formula & symmetry & theory & magnetization M [Bohr magnetons per atom] \\
\hline
Pa2NpO7 & R-3m & r2SCAN meta-GGA & 0.30 \\